Computed values

missing O atom near the interface of amorphous Al₂O₃ with amorphous InGaZnO₄ (0.4 Å into the amorphous Al2O3 from interface 2, at a site bonded to 2 Al + 2 In) was studied in HISS (remark: one site in one model; one charge is only metastable; includes a wider rearrangement of the stack; not converged with the cell's size; an unsure charge correction; a lower structure may be missing; the same calculation in HSE06 missed its lab check), where its thermodynamic charge-state transition energy (+2/+1) measured from the valence band top of amorphous InGaZnO₄ equals 4.73 eV and its thermodynamic charge-state transition energy (+2/0) measured from the valence band top of amorphous InGaZnO₄ equals 3.90 eV.
Within transition-state theory on rev-vdW-DF2//r2SCAN+rVV10, the reaction Ru(EtCp)2 → C14H17Ru* + H* (by C-H scission; Ru(EtCp)2 = bis(ethylcyclopentadienyl)ruthenium) at a full inhibitor layer of (dimethylamino)trimethylsilane (bound by SiMe3(NMe2) → SiC5H14N* + ½ H2; 1.9 per nm²), less one molecule per cell, on bare (0001) face of ruthenium (1.57 nm² cell, gas at 10 Pa) (remark: not checked against measurements; an unconfirmed saddle; assumes that the H is carried off; with estimated vibrations) is found to have a log10(r_net / s⁻¹) per site at 150 °C, competing reactions neglected of 4.2, a log10(r_net / s⁻¹) per site at 250 °C, competing reactions neglected of 4.1 and a log10(r_net / s⁻¹) per site at 350 °C, competing reactions neglected of 4.1.
Within CCSD(T)//ωB97X-D3(BJ), gaseous HfEtCl3 (name: trichloro(ethyl)hafnium) (remark: not checked against measurements) is found to have a vertical ionization potential of 9.96 eV, an IE_ad of 9.12 eV, a vertical electron affinity EA_v of 0.07 eV, an EA (adiabatic) of 0.76 eV and an anion VDE of 1.76 eV.
An O atom (bonded to 1 In, 2 Ga and 1 Zn; 3.28 Å from the defect) at an O vacancy (charge 0; the missing O was bonded to 1 In, 1 Ga and 1 Zn; nearest metals Ga at 1.8 Å, In at 2.1 Å, Zn at 2.4 Å, Ga at 2.8 Å and Ga at 3.2 Å) in amorphous InGaZnO4 was studied in r2SCAN (remark: such values missed their lab check; a learned potential made the glass; it may ionize in a larger cell; the sign means little, as η is near 1), where its electric quadrupole coupling constant C_Q of the O-17 nucleus equals -1.44 MHz and its quadrupolar asymmetry equals 0.93.
Within PBEsol on rescaled r2SCAN geometries (VASP), substitutional P solute on the As site at a coherent (111) twin boundary in GaAs [F-43m] (a rotation twin, charge 0, relative to its site in the bulk) (remark: not checked against measurements) is found to have a relative energy of the site with local hexagonal stacking 1.2 Å from the fault midplane on the cation-face side of 0.006 eV, a site energy E_site in cubic (ABC) stacking at a distance of 2.1 Å from the central plane of the fault in the anion-face direction of -0.001 eV and a site energy at 4.5 Å from the fault center toward the cation face (cubic stacking) of -0.001 eV.
The reaction SiHCl3(g) → SiHCl2* + Cl* (dissociative adsorption; SiHCl2 goes to the Ge atom and Cl to the Si atom) at neighbouring atoms of two dimers in one row (bare Si and bare Ge) on otherwise H-passivated Si(001)-2×1 surface (2.36 nm² cell) was studied in transition-state theory on rev-vdW-DF2//r2SCAN+rVV10 (remark: r2SCAN+rVV10 missed its lab check on barriers), where its base-10 logarithm of the rate constant (s⁻¹) at 800 °C, with the adsorbed state as the initial state equals 11.6 and its base-10 logarithm of the rate constant (s⁻¹) at 1000 °C, with the adsorbed state as the initial state equals 11.6.
BuPO3H2 adsorbed on amorphous Al2O3 with 7.2 OH per nm² (coverage 0.45 per nm², intact) was studied in r2SCAN+rVV10 (remark: one small patch, and a learned potential made the glass; the surface is metastable, as it has a lower form), where its deformation energy of the surface equals 1.14 eV, its energy cost of distorting the adsorbate from its free geometry to its adsorbed geometry equals 0.68 eV, its interaction energy of the deformed adsorbate and surface equals -4.43 eV and its nonlocal correlation contribution to the adsorption energy (dispersion) equals -0.52 eV.
Within DLPNO-CCSD(T)/CBS//B3LYP-D4 plus ωB97M-V/SMD solvation, HF₂⁻ attack on SiH(SiH₃)₂-H (a cluster representing silicon) with Si–H cleavage in water (1 further explicit water, etchant at 1 mol/L, associative path) (remark: this method missed its lab check; with so few waters the separated reactants lie too high, so the etchant seems too reactive) is found to have a Gibbs free energy of the reactant complex relative to the separated reactants at 25 °C of 35.8 kJ mol⁻¹, a first transition-state free energy referenced to the reactants at infinite separation (silicon–fluorine bond formation, 25 °C) of 75.3 kJ mol⁻¹, a free energy of the adduct intermediate relative to the isolated reactants at 25 °C of 69.7 kJ mol⁻¹, a Gibbs energy of the second transition state relative to the separated reactants (Si-F forms, Si-H breaks and H transfer, 25 °C) of 88.4 kJ/mol and a free energy of the product complex with respect to the isolated reactants at 25 °C of -41.4 kJ mol⁻¹.
the gas-phase dissociative ionization e⁻ + Fe(dmbd)(CO)2 → Fe(dmbd)(CO) + CO⁺ + 2 e⁻ (dmbd: 2,3-dimethylbutadiene) was studied in B2GP-PLYP-D3(BJ)//ωB97X-D3(BJ) (remark: not checked against measurements; a ground state's spin is unsure; spin-contaminated), where its thermochemical threshold Eth(0 K) equals 15.21 eV.
A surface O atom (bonded to H and Ir, and to Si of the adsorbate; 1.0 Å above the adsorbate-free surface's top heavy atom) beside reacted SiHMe3 (split into C3H9Si (on O) and H (on O)) on Ir(111)-(2×2)-O (θ = 1/4, fcc sites) (coverage 0.98 per nm²) was studied in r2SCAN+rVV10 (remark: other products may be lower), where its interatomic distance between bonded O and H atoms equals 0.97 Å, its interatomic distance between bonded O and Ir atoms equals 2.24 Å and its oxygen–silicon bond distance to the adsorbate equals 1.71 Å.
(La, Sc) co-substituted perovskite SrTiO₃ (4 La on Sr sites and 4 Sc on Ti sites per 8 formula units) (one quasi-random cell, stress-free, space group P1, pseudocubic axes a ≤ b ≤ c) was studied in PBEsol (remark: the same calculation in r2SCAN+rVV10 missed its lab check; the cell is polar, so this may be a frozen ferroelectric's response; omits the quantum motion that keeps real SrTiO3 non-polar), where its soft-mode frequency (E ∥ a) equals 153 cm⁻¹, its soft-mode frequency along the b axis equals 147 cm⁻¹, its soft-mode frequency ωs in the c direction equals 145 cm⁻¹, its Δε_soft/ε_ion along a equals 0.11, its fractional soft-mode contribution to ε_ion along b equals 0.23 and its fractional soft-mode contribution to ε_ion along c equals 0.23.
Within r2SCAN+SOC + Boltzmann transport with a constant mean free path, Ta₅N₆ [P6₃/mcm] (r2SCAN structure) (remark: not checked against measurements) is found to have a transverse orbital magnetoresistance Δρ/ρ at Bλ = 100 T nm (averaged over three axes) of 1.9 %, a transverse orbital magnetoresistance Δρ/ρ at Bλ = 1000 T nm (averaged over three axes) of 49 %, a longitudinal orbital MR (three-axis average, field × mean free path = 100 T nm) of 0.54 % and a longitudinal orbital MR (three-axis average, field × mean free path = 1000 T nm) of 13 %.
Within PBEsol ΔSCF on r2SCAN geometries, a pair made of phosphorus on the selenium site and a selenium vacancy defect in 2H-WSe₂ [P6₃/mmc] (2H polytype, at the measured lattice, charge -1, atom: W with 1 P at 2.42 Å and 4 Se at 2.51 to 2.53 Å, 2.4 Å from the defect) (remark: such values missed their lab check, which had only other elements) is found to have a binding-energy shift of the W 4f photoemission peak from its position in the defect-free material of -0.56 eV.
An inhibitor layer of butanethiol (bound by BuSH + OH* → C4H9S* + H2O) on Cu₂O(100) with 5.6 bridging OH/nm² (model of native copper oxide) (1.43 nm² cell) was studied in rev-vdW-DF2//r2SCAN+rVV10 (remark: r2SCAN+rVV10 missed its lab check on layers' densities and losses), where its maximum coverage before sites run out or added molecules gain over 0.5 eV less than the first equals 5.6 molecules per nm².
Within ωB97X-D3(BJ), the vapor-phase ligand metathesis of WCl₅ with SiH₂Cl₂ giving WHCl₄ and SiHCl₃ is found to have a W-H distance (new bond, first product) of 1.68 Å, a Mayer bond order of the first product's new tungsten–hydrogen bond of 0.93, a q_W (Hirshfeld, product 1) of 0.49 e, an interatomic distance R(Si-Cl) of the newly created bond in the second product of 2.03 Å, a Mayer bond index for the Si-Cl bond formed in the second product of 1.22 and a Hirshfeld atomic charge of Si in the second reaction product of 0.35 e.
Within PBEsol, Ru on Rh's site in Rh [Fm-3m] (remark: this method missed its lab check) is found to have an Ω_rel of -0.2 Å³, a biaxial strain coefficient of the formation energy, (111) plane, tensile strain positive of 5 meV/% and a strain derivative of the defect formation energy under uniaxial tension along [100] of 1 meV/%.
Substitutional nickel in Si (charge -1, spin 1/2, about Cs symmetry, nucleus: Si with 1 Ni at 2.24 Å and 3 Si at 2.30 to 2.38 Å, 2.24 Å from the atom with the most spin) was studied in DD-PBE0 on HSE06 geometries (remark: not the lowest state that a search found; the ground state is unsure), where its site spin magnetisation (Voronoi-cell integration) equals 0.013 electrons.
An N atom (in C9H24HfN3; bonded to 2 C and Hf, and to In of the surface) of the adsorbed product of the step O-H* + Hf(NEtMe)4 → O-Hf(NEtMe)3* + HNEtMe on hydroxylated bixbyite In2O3(111), with 3.4 bridging OH per nm² (coverage 0.56 per nm²) was studied in r2SCAN+rVV10 (remark: the product may have lower forms), where its interatomic distance between bonded N and C atoms equals 1.47 Å, its interatomic distance between bonded N and Hf atoms equals 2.20 Å, its d(N–In_surf) equals 2.30 Å and its perpendicular height above the outermost heavy atom of the adsorbate-free substrate equals 1.2 Å.
an interstitial H2O (molecular or as 2 OH) in a-In-Ga-Zn-O with In:Ga:Zn = 2:1:2 (at a site beside a void where it rests at charge 0 as two hydroxyls, with O bonded to Ga at 2.10 Å, Zn at 2.19 Å, In at 2.28 Å, and O bonded to Ga at 1.92 Å, Zn at 2.20 Å, In at 2.22 Å, Fermi level at the conduction band minimum, against water vapour) was studied in r2SCAN (remark: a learned potential made the glass; not checked against measurements, and a related check on crystals missed; without dispersion; one site in one model), where its E_form, charge state 0 equals -0.75 eV.
the gas-phase reaction Al(CH3)2F → Al(CH3)F + CH3 was studied in optB88-vdW//PBE0-D3(BJ) (remark: not checked against measurements), where its ΔrH(298 K) equals 325.9 kJ mol⁻¹.
Within B2GP-PLYP-D3(BJ)//ωB97X-D3(BJ), the dipolar dissociation (DD) channel e⁻ + SOCl₂ → O⁻ + [SCl₂]⁺ + e⁻ (gas phase) (remark: not checked against measurements) is found to have a thermochemical threshold Eth(0 K) of 12.33 eV.
Within r2SCAN ΔSCF, an O atom (bonded to 1 Al at 2.00 Å, 2 W at 2.12 to 2.33 Å and 1 Hf at 2.28 Å; bonded to the added Al; 1.8 Å into the monoclinic HfO2(010) from the electrode's outer plane) at Al on Hf's site (3.0 Å into the monoclinic HfO2(010) from the electrode's outer plane) in a stack of monoclinic HfO2(010) between W(110) electrodes with 5.6 more O per nm² (remark: atoms' shifts narrowly missed their lab check; one small model of the interface) is found to have a ΔEB(O 1s) relative to the same atom in the defect-free system of -0.43 eV.
gaseous AlFBr2 (name: dibromofluoroaluminium) was studied in binary-encounter-Bethe (BEB) theory on Hartree-Fock orbitals with an ωB97M-V threshold (remark: not checked against measurements), where its peak electron-impact TICS equals 10.6 Å² and its electron impact energy at maximum σ_ion equals 68 eV.
The tungsten interstitial in baddeleyite-type HfO₂ (with the pure elements as reservoirs) was studied in r2SCAN with HSE06 band edges (remark: a lower state may be missing; an unsure finite-size correction; not checked against measurements), where its defect formation energy E^f for a mid-gap Fermi level equals 5.08 eV and its most stable charge state with the Fermi level at midgap equals 3 e.